Simulation summary

YPaO4 (yttrium protactinium oxide) [I41/amd] was studied in DFT-HSE06, where its calculated smallest direct band-gap energy Eg,dir equals 4.70 eV.